{"compound": "4H-silicon carbide", "system": "P_C defect, substitutional site 2a, coordination number 4 with Si ligands, mean bond length at the site 1.89 Å", "method": "HSE06 hybrid DFT", "remark": "a less sure level; may be too deep; the host's gap may be too narrow; this method missed its lab check", "charge-state transition level (0/1+) referenced to the VBM [eV]": 3.08, "charge-state transition level (0/1+) under the CBM [eV]": 0.05, "experiment": "SiC (4H, P63mc): defect level below the conduction band 60 meV, or 0.06 eV (for P, donor, hexagonal site), defect level below the conduction band 120 meV (for P, donor, cubic site)"}
{"compound": "Ag substituting for Mo in free-standing monolayer 2H-MoS2", "method": "HSE06 hybrid DFT", "remark": "such values missed their lab check", "charge-state transition level (0/1+) referenced to the VBM [eV]": 0.49, "charge-state transition level (0/1+) under the CBM [eV]": 1.73, "absolute (+1/0) transition level (vacuum level = 0) [eV]": -5.88, "charge-state transition level (1−/0) referenced to the VBM [eV]": 1.48, "charge-state transition level (1−/0) under the CBM [eV]": 0.74, "absolute (0/-1) transition level (vacuum level = 0) [eV]": -4.90}
{"compound": "ZnInGaO4 (indium gallium zinc oxide)", "space_group": "R3m, no. 160", "system": "B_Ga defect", "method": "DD-RSH-CAM", "remark": "the host's gap may be too wide", "charge-state transition level (0/1+) referenced to the VBM [eV]": 2.45, "charge-state transition level (0/1+) under the CBM [eV]": 2.02}
{"compound": "beta-silicon nitride", "system": "Mg_Si-V_N complex, N site with Si coordination number 3 and average bond distance 1.73 Å, supercell moment 0 μB for charge -1, 1 μB for charge -2", "method": "DD-r²SCAN", "charge-state transition level (2−/1−) referenced to the VBM [eV]": 4.85, "charge-state transition level (2−/1−) under the CBM [eV]": 2.10}
{"compound": "an adatom of Al on free-standing monolayer 2H-WS2", "method": "dielectric-dependent range-separated hybrid r²SCAN", "remark": "a shallow level, mostly set by the cell's size; depends on the cell's size; such values missed their lab check", "charge-state transition level (0/1+) referenced to the VBM [eV]": 2.10, "charge-state transition level (0/1+) under the CBM [eV]": 0.83, "absolute (+1/0) transition level (vacuum level = 0) [eV]": -4.33}
{"compound": "monoclinic HfO2", "space_group": "P21/c", "system": "interstitial H next to interstitial N, net spin 0 μB at charge 0 and 1 μB at charge -1", "method": "HISS", "remark": "one charge is never the lowest (negative U); this method missed its lab check", "charge-state transition level (1−/0) referenced to the VBM [eV]": 4.52, "charge-state transition level (1−/0) under the CBM [eV]": 2.06}
{"compound": "B4C", "space_group": "Cm", "system": "interstitial P", "method": "HSE06 hybrid DFT", "remark": "a lower state may be missing; the host's gap may be too narrow; this method missed its lab check", "charge-state transition level (2+/3+) referenced to the VBM [eV]": 0.65, "charge-state transition level (2+/3+) under the CBM [eV]": 3.14, "charge-state transition level (1−/0) referenced to the VBM [eV]": 1.93, "charge-state transition level (1−/0) under the CBM [eV]": 1.87, "charge-state transition level (3−/1−) referenced to the VBM [eV]": 3.48, "charge-state transition level (3−/1−) under the CBM [eV]": 0.31}
{"compound": "HfZrO4 (HZO)", "space_group": "P-1, no. 2", "system": "Au_Hf defect, ordered alloy", "method": "G₀W₀@r²SCAN + r²SCAN relaxation energies", "remark": "spin-orbit coupling matters here, and is left out; less sure for a partly filled d or f shell; the host's gap may be too narrow; not converged with the cell's size; not checked against measurements", "charge-state transition level (1−/1+) referenced to the VBM [eV]": 1.26}
{"compound": "hexagonal boron nitride", "system": "F_N defect", "method": "G₀W₀@r²SCAN + r²SCAN+rVV10 relaxation energies", "remark": "the host's gap may be too narrow; not converged with the cell's size; not checked against measurements", "charge-state transition level (1−/0) referenced to the VBM [eV]": 5.47}
{"compound": "ZrO2 (zirconium dioxide)", "space_group": "P4_2/nmc, no. 137", "system": "B_Zr defect", "method": "HSE06 hybrid DFT", "remark": "the host's gap may be too narrow; not checked against measurements", "charge-state transition level (1−/3+) referenced to the VBM [eV]": 1.73, "charge-state transition level (1−/3+) under the CBM [eV]": 4.01}
{"compound": "cassiterite (stannic oxide)", "system": "W_i defect", "method": "G₀W₀@r²SCAN + r²SCAN relaxation energies", "remark": "a lower state may be missing; spin-orbit coupling matters here, and is left out; less sure for a partly filled d or f shell; an unsure finite-size correction; the host's gap may be too narrow; the guest may have taken a host atom's site; not converged with the cell's size; not checked against measurements", "charge-state transition level (4+/6+) referenced to the VBM [eV]": 1.15}
{"compound": "GaN (gallium(III) nitride)", "system": "Sb_Ga defect, M_tot = 0 μ_B at q = +2, M_tot = 1 μ_B at q = +1", "method": "r2SCAN meta-GGA", "remark": "this method missed its lab check", "charge-state transition level (1+/2+) referenced to the VBM [eV]": 1.93, "charge-state transition level (1+/2+) under the CBM [eV]": 0.43}